Calculated properties

crystal	system	theory	remark	removal energy (at the easiest site found, with any ligands taken from the surface) [eV]
partially F-substituted Si(100)-(2×1):H (one H per dimer atom, 3.4 H nm⁻² exchanged for F)	removal of one surface atom as SiF2(g), periodic surface cell, 1.18 nm² in area	r²SCAN+rVV10	not checked against measurements; an upper bound	5.36